Computed values

Crystal; Symmetry; Functional; Result
HfAgIn; #59; DFT-r2SCAN; "5p-projected electron count per In site in the occupied bands 2.5; centre of gravity of the occupied In 5p states with respect to the Fermi energy -2.90 eV"
MgCu4Al3; #123; DFT-r2SCAN; "3d-projected electron count per Cu site in the occupied bands 9.7; centre of gravity of the occupied Cu 3d states with respect to the Fermi energy -4.26 eV; 3p-projected electron count per Al site in the occupied bands 2.8; centre of gravity of the occupied Al 3p states with respect to the Fermi energy -4.37 eV"
LaCoSn2; #62; DFT-r2SCAN; "5s-projected electron count per Sn site in the occupied bands 1.4; centre of gravity of the occupied Sn 5s states with respect to the Fermi energy -7.56 eV; 5p-projected electron count per Sn site in the occupied bands 2.8; centre of gravity of the occupied Sn 5p states with respect to the Fermi energy -2.65 eV"
Cs2CuCl2F4; #139; DFT-r2SCAN; "5p-projected electron count per Cs site in the occupied bands 6.0; occupied Cs 5p band center relative to the valence band maximum -6.25 eV; 3d-projected electron count per Cu site in the occupied bands 9.0; occupied Cu 3d band center relative to the valence band maximum -2.31 eV; 3p-projected electron count per Cl site in the occupied bands 4.9; occupied Cl 3p band center relative to the valence band maximum -3.31 eV"
V6GaSb; #200; DFT-r2SCAN; "3d-projected electron count per V site in the occupied bands 4.0; centre of gravity of the occupied V 3d states with respect to the Fermi energy -1.41 eV; 4s-projected electron count per Ga site in the occupied bands 1.2; centre of gravity of the occupied Ga 4s states with respect to the Fermi energy -7.16 eV; 4p-projected electron count per Ga site in the occupied bands 2.8; centre of gravity of the occupied Ga 4p states with respect to the Fermi energy -2.65 eV"
BaIr2AsP; I4mm; DFT-r2SCAN; "4p-projected electron count per As site in the occupied bands 3.8; centre of gravity of the occupied As 4p states with respect to the Fermi energy -4.71 eV; 3p-projected electron count per P site in the occupied bands 3.7; centre of gravity of the occupied P 3p states with respect to the Fermi energy -5.14 eV"
AcZn2VN4; #121; DFT-r2SCAN; "3d-projected electron count per V site in the occupied bands 3.1; occupied V 3d band center relative to the valence band maximum -3.04 eV; 2p-projected electron count per N site in the occupied bands 4.2; occupied N 2p band center relative to the valence band maximum -2.58 eV"
CeCu5Sn; Pnma; DFT-r2SCAN; "5s-projected electron count per Sn site in the occupied bands 1.4; centre of gravity of the occupied Sn 5s states with respect to the Fermi energy -7.95 eV; 5p-projected electron count per Sn site in the occupied bands 3.2; centre of gravity of the occupied Sn 5p states with respect to the Fermi energy -3.14 eV"
Ce2PuBr8; C2/m; r²SCAN+rVV10; "4p-projected electron count per Br site in the occupied bands 5.3; centre of gravity of the occupied Br 4p states with respect to the Fermi energy -4.56 eV"
Ba2Pt6GeSi; #12; DFT-r2SCAN; "4p-projected electron count per Ge site in the occupied bands 3.0; centre of gravity of the occupied Ge 4p states with respect to the Fermi energy -3.93 eV; 3p-projected electron count per Si site in the occupied bands 2.9; centre of gravity of the occupied Si 3p states with respect to the Fermi energy -4.23 eV"
NpIrSn; Amm2; DFT-r2SCAN; "6d-projected electron count per Np site in the occupied bands 2.5; centre of gravity of the occupied Np 6d states with respect to the Fermi energy -2.92 eV; 5f-projected electron count per Np site in the occupied bands 4.1; centre of gravity of the occupied Np 5f states with respect to the Fermi energy -0.81 eV; 5d-projected electron count per Ir site in the occupied bands 8.0; centre of gravity of the occupied Ir 5d states with respect to the Fermi energy -2.78 eV"
Sr3Fe2GaO9; #164; r²SCAN+U; "2p-projected electron count per O site in the occupied bands 5.1; centre of gravity of the occupied O 2p states with respect to the Fermi energy -2.32 eV"
VFeNiRu; #47; DFT-r2SCAN; "4d-projected electron count per Ru site in the occupied bands 7.4; centre of gravity of the occupied Ru 4d states with respect to the Fermi energy -2.93 eV"
CsNiPdF6; #5; r²SCAN+U; "2p-projected electron count per F site in the occupied bands 5.6; occupied F 2p band center relative to the valence band maximum -3.87 eV"
GdCuO2; #166; DFT-r2SCAN; "2p-projected electron count per O site in the occupied bands 5.0; occupied O 2p band center relative to the valence band maximum -3.50 eV"
CaRh3Si2; #191; DFT-r2SCAN; "4d-projected electron count per Rh site in the occupied bands 8.5; centre of gravity of the occupied Rh 4d states with respect to the Fermi energy -2.85 eV; 3p-projected electron count per Si site in the occupied bands 2.7; centre of gravity of the occupied Si 3p states with respect to the Fermi energy -4.12 eV"
Ca2AgZn; Amm2; DFT-r2SCAN; "4d-projected electron count per Ag site in the occupied bands 9.9; centre of gravity of the occupied Ag 4d states with respect to the Fermi energy -5.19 eV; 3d-projected electron count per Zn site in the occupied bands 10; centre of gravity of the occupied Zn 3d states with respect to the Fermi energy -7.42 eV"
SrBiSb2; P4/mmm; r²SCAN+rVV10; "5p-projected electron count per Sb site in the occupied bands 3.6; centre of gravity of the occupied Sb 5p states with respect to the Fermi energy -2.53 eV"
LiLu(CO3)2; R-3; DFT-r2SCAN; "2p-projected electron count per O site in the occupied bands 4.8; occupied O 2p band center relative to the valence band maximum -3.20 eV"
C3H6N10O; #14; r²SCAN+rVV10; "2p-projected electron count per N site in the occupied bands 3.3; occupied N 2p band center relative to the valence band maximum -5.41 eV"
CsRbAuSb; #11; r²SCAN+rVV10; "5p-projected electron count per Cs site in the occupied bands 6.0; occupied Cs 5p band center relative to the valence band maximum -9.90 eV; 4p-projected electron count per Rb site in the occupied bands 6.0; occupied Rb 4p band center relative to the valence band maximum -12.20 eV; 5d-projected electron count per Au site in the occupied bands 9.8; occupied Au 5d band center relative to the valence band maximum -3.80 eV"
C12H10Cl2HgN2; #2; r²SCAN+rVV10; "2p-projected electron count per C site in the occupied bands 2.8; occupied C 2p band center relative to the valence band maximum -4.79 eV; 3p-projected electron count per Cl site in the occupied bands 5.6; occupied Cl 3p band center relative to the valence band maximum -1.36 eV"
Rb2InGaBr6; #225; r²SCAN+rVV10; "4p-projected electron count per Rb site in the occupied bands 6.0; occupied Rb 4p band center relative to the valence band maximum -11.16 eV; 5s-projected electron count per In site in the occupied bands 1.0; occupied In 5s band center relative to the valence band maximum -6.90 eV; 5p-projected electron count per In site in the occupied bands 1.5; 4s-projected electron count per Ga site in the occupied bands 1.8"
Ag2TiTeO6; R3; DFT-r2SCAN; "4d-projected electron count per Ag site in the occupied bands 9.9; occupied Ag 4d band center relative to the valence band maximum -1.38 eV; 3d-projected electron count per Ti site in the occupied bands 1.9; occupied Ti 3d band center relative to the valence band maximum -3.87 eV; 5s-projected electron count per Te site in the occupied bands 0.7; occupied Te 5s band center relative to the valence band maximum -10.13 eV"
TlNbO(P2O7); #14; DFT-r2SCAN; "3p-projected electron count per P site in the occupied bands 1.1; occupied P 3p band center relative to the valence band maximum -5.74 eV; 2p-projected electron count per O site in the occupied bands 4.9; occupied O 2p band center relative to the valence band maximum -3.19 eV"
RhPtBi4; P21/c; r²SCAN+rVV10; "4d-projected electron count per Rh site in the occupied bands 8.5; centre of gravity of the occupied Rh 4d states with respect to the Fermi energy -2.20 eV; 5d-projected electron count per Pt site in the occupied bands 9.0; centre of gravity of the occupied Pt 5d states with respect to the Fermi energy -3.31 eV; 6s-projected electron count per Bi site in the occupied bands 1.8; centre of gravity of the occupied Bi 6s states with respect to the Fermi energy -10.84 eV"
La2Cu6P5; #139; DFT-r2SCAN; "5d-projected electron count per La site in the occupied bands 2.1; 4f-projected electron count per La site in the occupied bands 0.2; centre of gravity of the occupied La 4f states with respect to the Fermi energy -1.80 eV; 3d-projected electron count per Cu site in the occupied bands 9.7; centre of gravity of the occupied Cu 3d states with respect to the Fermi energy -3.49 eV; 3p-projected electron count per P site in the occupied bands 4.0"
HfCo2Si2; #139; DFT-r2SCAN; "5d-projected electron count per Hf site in the occupied bands 3.1; centre of gravity of the occupied Hf 5d states with respect to the Fermi energy -3.16 eV; 3d-projected electron count per Co site in the occupied bands 8.0; centre of gravity of the occupied Co 3d states with respect to the Fermi energy -2.32 eV; 3p-projected electron count per Si site in the occupied bands 3.0; centre of gravity of the occupied Si 3p states with respect to the Fermi energy -4.42 eV"
ZrRhAu; #107; DFT-r2SCAN; "4d-projected electron count per Zr site in the occupied bands 3.0; centre of gravity of the occupied Zr 4d states with respect to the Fermi energy -2.59 eV; 4d-projected electron count per Rh site in the occupied bands 8.4; centre of gravity of the occupied Rh 4d states with respect to the Fermi energy -2.13 eV; 5d-projected electron count per Au site in the occupied bands 9.6; centre of gravity of the occupied Au 5d states with respect to the Fermi energy -4.87 eV"
V6AuGa; #200; DFT-r2SCAN; "4p-projected electron count per Ga site in the occupied bands 2.8; centre of gravity of the occupied Ga 4p states with respect to the Fermi energy -2.93 eV"
PbSbF7; #2; r²SCAN+rVV10; "6s-projected electron count per Pb site in the occupied bands 1.9; occupied Pb 6s band center relative to the valence band maximum -3.76 eV; 6p-projected electron count per Pb site in the occupied bands 0.6; occupied Pb 6p band center relative to the valence band maximum -2.72 eV; 5s-projected electron count per Sb site in the occupied bands 0.6; occupied Sb 5s band center relative to the valence band maximum -8.12 eV"
C9H3Co2FO6; #15; r²SCAN+rVV10; "2p-projected electron count per O site in the occupied bands 4.7; occupied O 2p band center relative to the valence band maximum -4.82 eV; 2p-projected electron count per F site in the occupied bands 5.7; occupied F 2p band center relative to the valence band maximum -5.62 eV"